We ran GGA-PBEsol on Co2ZrSi2 (I4/mmm) (at 15 GPa) and found that its volumetric strain is -6.309 %. When AlBAs₂ (R3m) (at 5 gigapascals) is calculated with GGA-PBEsol, the volumetric strain is -4.906 %. When D022 Al₃Ti (at 3 gigapascals) is calculated with GGA-PBEsol, the volumetric strain is -2.523 %. When IrO2 (P42/mnm) (at 9 GPa) is calculated with GGA-PBEsol, the volumetric strain is -2.837 %. We ran GGA-PBEsol on zincite (ZnO) (at 7.5 gigapascals) and found that its volumetric strain is -4.526 %. We ran r²SCAN on delafossite CuLaO₂ (R3̄m) (at 4 gigapascals) and found that its volumetric strain is -3.386 %. When Os (P63/mmc) (at 4.5 GPa) is calculated with GGA-PBEsol, the volumetric strain is -1.011 %. We ran GGA-PBEsol on HgNa₂O₂ (I4/mmm) (at 2.5 gigapascals) and found that its volumetric strain is -4.852 %. When D022 Al₃Nb (I4/mmm) (at 5 gigapascals) is calculated with GGA-PBEsol, the volumetric strain is -3.436 %. We ran GGA-PBEsol on Lu (P6₃/mmc) (at 0.5 gigapascals) and found that its volumetric strain is -0.948 %. When theta-CuAl₂ (I4/mcm) (at 1.5 gigapascals) is calculated with GGA-PBEsol, the volumetric strain is -1.330 %. We ran GGA-PBEsol on AlBNP (P3m1) (at 4 gigapascals) and found that its volumetric strain is -2.200 %. When anatase TiO₂ (at 1.5 gigapascals) is calculated with GGA-PBEsol, the volumetric strain is -0.829 %. When AlB2-type NbB2 (P6/mmm) (at 2 GPa) is calculated with GGA-PBEsol, the volumetric strain is -0.654 %. When hcp Mg (P63/mmc) (at 8 GPa) is calculated with GGA-PBEsol, the volumetric strain is -14.56 %. When w-AlN (at 5 gigapascals) is calculated with GGA-PBEsol, the volumetric strain is -2.340 %. We ran GGA-PBEsol on hexagonal ZnTe (P6₃mc) (at 6 gigapascals) and found that its volumetric strain is -9.155 %. We ran r²SCAN on alpha-GeTe (R3m) (at 2 GPa) and found that its volumetric strain is -5.369 %. We ran GGA-PBEsol on hexagonal ReB₂ (P6₃/mmc) (at 16 gigapascals) and found that its volumetric strain is -4.112 %. When ScLaO₃ (P6̄m2) (at 6 gigapascals) is calculated with GGA-PBEsol, the volumetric strain is -4.673 %. We ran r²SCAN on K4ZnAs2 (R-3m) (at 1.5 GPa) and found that its volumetric strain is -7.279 %. We ran GGA-PBEsol on AlH₃ (R3̄c) (at 20 gigapascals) and found that its volumetric strain is -24.22 %. When rutile ZnF₂ (P4₂/mnm) (at 16 gigapascals) is calculated with GGA-PBEsol, the volumetric strain is -10.36 %. When KLaS2 (R-3m) (at 4.5 GPa) is calculated with GGA-PBEsol, the volumetric strain is -8.730 %.